[MS-PBEl] rhombohedral RbCrS2 (R3m, no. 160), +1% (10-10) biaxial strain: computed electronic band gap = 1.89 eV